First-principles data

With PBEsol+DMFT, we obtain for Zr2V2CN3 (Cmmm, #65) a maximum PM-phase persistent d-shell moment of 0.523 μB, a maximum instantaneous local moment of a d shell of 1.840 μB and a QP mass enhancement of 1.590.
Calculations on MoS2 (P-6m2, #187) with PBEsol+DMFT yield a maximum PM-phase persistent d-shell moment of 0.026 μB and a maximum instantaneous local moment of a d shell of 1.726 μB.
Calculations on WRu (P4/nmm, #129) with PBEsol+DMFT yield a maximum PM-phase persistent d-shell moment of 0.107 μB, a maximum instantaneous local moment of a d shell of 1.552 μB and a QP mass enhancement of 1.095.
With PBEsol+DMFT, we obtain for LiRhSe2 (P-3m1, #164) a maximum PM-phase persistent d-shell moment of 0.031 μB and a maximum instantaneous local moment of a d shell of 1.168 μB.
Calculations on Zr2RhAu (P4/mmm, #123) with PBEsol+DMFT yield a maximum PM-phase persistent d-shell moment of 0.080 μB, a maximum instantaneous local moment of a d shell of 1.219 μB and a QP mass enhancement of 1.034.
Calculations on MnCo2CuN (P4/mmm, #123) with PBEsol+DMFT yield a maximum PM-phase persistent d-shell moment of 3.290 μB and a maximum instantaneous local moment of a d shell of 3.503 μB.
With PBEsol+DMFT, we obtain for Nb3Mo3N4 (P4mm, #99) a maximum PM-phase persistent d-shell moment of 0.092 μB, a maximum instantaneous local moment of a d shell of 1.727 μB and a QP mass enhancement of 1.113.
Calculations on Fe7Pt (Im-3m, #229) (in the unit cell of Fe7Ni) with PBEsol+DMFT yield a maximum PM-phase persistent d-shell moment of 2.065 μB and a maximum instantaneous local moment of a d shell of 2.481 μB.
Calculations on RbCrTeS (Cm, #8) with PBEsol+DMFT yield a maximum PM-phase persistent d-shell moment of 3.305 μB and a maximum instantaneous local moment of a d shell of 3.499 μB.
Calculations on LaFe2C2 (I4/mmm) (+3% biaxial strain in the (001) plane) with PBEsol+DMFT yield a maximum PM-phase persistent d-shell moment of 0.124 μB, a maximum instantaneous local moment of a d shell of 1.716 μB and a QP mass enhancement of 1.216.
Calculations on ordered Ti0.5Zr0.5TaSi (I4mm, #107) with PBEsol+DMFT yield a maximum PM-phase persistent d-shell moment of 0.094 μB, a maximum instantaneous local moment of a d shell of 1.614 μB and a QP mass enhancement of 1.051.
Calculations on WRu2Ni (I4/mmm, #139) with PBEsol+DMFT yield a maximum PM-phase persistent d-shell moment of 0.128 μB, a maximum instantaneous local moment of a d shell of 1.540 μB and a QP mass enhancement of 1.264.
With PBEsol+DMFT, we obtain for α-Ti a maximum PM-phase persistent d-shell moment of 0.145 μB, a maximum instantaneous local moment of a d shell of 1.680 μB and a QP mass enhancement of 1.214.
Calculations on CoGe2 (Pnnm, #58) (in the unit cell of IrGe2) with PBEsol+DMFT yield a maximum PM-phase persistent d-shell moment of 0.266 μB, a maximum instantaneous local moment of a d shell of 1.373 μB and a QP mass enhancement of 1.411.
Calculations on VInF3 (Pm-3m) (-1% biaxial strain in the (111) plane) with PBEsol+DMFT yield a maximum PM-phase persistent d-shell moment of 2.951 μB and a maximum instantaneous local moment of a d shell of 2.991 μB.
With PBEsol+DMFT, we obtain for Nb2FeZn3 (R-3m, #166) a maximum PM-phase persistent d-shell moment of 1.161 μB, a maximum instantaneous local moment of a d shell of 2.049 μB and a QP mass enhancement of 1.815.
With PBEsol+DMFT, we obtain for MnAl2Si (P63/mmc, #194) a maximum PM-phase persistent d-shell moment of 0.254 μB, a maximum instantaneous local moment of a d shell of 1.827 μB and a QP mass enhancement of 1.273.
Calculations on WCo2Ni (P4/mmm, #123) with PBEsol+DMFT yield a maximum PM-phase persistent d-shell moment of 0.066 μB, a maximum instantaneous local moment of a d shell of 1.449 μB and a QP mass enhancement of 1.252.
With PBEsol+DMFT, we obtain for NbRh3 (Pm-3m) a maximum PM-phase persistent d-shell moment of 0.048 μB, a maximum instantaneous local moment of a d shell of 1.703 μB and a QP mass enhancement of 1.149.
Calculations on Co3PtN (Pm-3m) with PBEsol+DMFT yield a maximum PM-phase persistent d-shell moment of 0.892 μB, a maximum instantaneous local moment of a d shell of 1.652 μB and a QP mass enhancement of 2.437.
With PBEsol+DMFT, we obtain for TiSi2C3 (P3m1) a maximum PM-phase persistent d-shell moment of 0.035 μB and a maximum instantaneous local moment of a d shell of 1.464 μB.
With PBEsol+DMFT, we obtain for BaRuPb2O6 (R-3, #148) a maximum PM-phase persistent d-shell moment of 1.374 μB and a maximum instantaneous local moment of a d shell of 2.093 μB.
Calculations on TiCo2Ga (I4/mmm, #139) with PBEsol+DMFT yield a maximum PM-phase persistent d-shell moment of 0.375 μB, a maximum instantaneous local moment of a d shell of 1.577 μB and a QP mass enhancement of 1.709.
Calculations on NiAgTe (F-43m, #216) with PBEsol+DMFT yield a maximum PM-phase persistent d-shell moment of 0.166 μB, a maximum instantaneous local moment of a d shell of 0.963 μB and a QP mass enhancement of 1.534.
Calculations on HfZrRuN3 (P3m1, #156) with PBEsol+DMFT yield a maximum PM-phase persistent d-shell moment of 0.039 μB, a maximum instantaneous local moment of a d shell of 1.293 μB and a QP mass enhancement of 1.022.
Calculations on NbP2 (C2/m, #12) with PBEsol+DMFT yield a maximum PM-phase persistent d-shell moment of 0.048 μB, a maximum instantaneous local moment of a d shell of 1.695 μB and a QP mass enhancement of 1.045.
With PBEsol+DMFT, we obtain for LaCoAs (I41md, #109) (in the unit cell of LaRhAs) a maximum PM-phase persistent d-shell moment of 0.734 μB, a maximum instantaneous local moment of a d shell of 1.561 μB and a QP mass enhancement of 2.051.
Calculations on NbAl5 (Amm2, #38) with PBEsol+DMFT yield a maximum PM-phase persistent d-shell moment of 0.068 μB, a maximum instantaneous local moment of a d shell of 1.734 μB and a QP mass enhancement of 1.045.
With PBEsol+DMFT, we obtain for Sr2Fe2OS2H2 (I4/mmm, #139) a maximum PM-phase persistent d-shell moment of 3.786 μB and a maximum instantaneous local moment of a d shell of 3.817 μB.
Calculations on IrCo3Al4 (P4/mmm, #123) with PBEsol+DMFT yield a maximum PM-phase persistent d-shell moment of 0.195 μB, a maximum instantaneous local moment of a d shell of 1.338 μB and a QP mass enhancement of 1.423.
Calculations on YMo5 (P4/mmm, #123) (in the unit cell of ScMo5) with PBEsol+DMFT yield a maximum PM-phase persistent d-shell moment of 0.119 μB, a maximum instantaneous local moment of a d shell of 1.776 μB and a QP mass enhancement of 1.099.
With PBEsol+DMFT, we obtain for Na2MnSnS4 (I-4) a maximum PM-phase persistent d-shell moment of 4.707 μB and a maximum instantaneous local moment of a d shell of 4.739 μB.